First-principles data

wurtzite GaN, Hg-for-Ga substitution, charge +1, spin 1, about Cs symmetry, nucleus: Ga with 4 N at 1.93 to 1.95 Å, 1.95 Å from the atom with the most spin, mean of 3 alike
functional: DD-PBE0 on HSE06 geometries
remark: the isotropic part lacks core polarization
A_iso(⁶⁹Ga): -38.9 MHz
anisotropic part (A∥ − a_iso)/2 of the ⁶⁹Ga hyperfine interaction: 0.66 MHz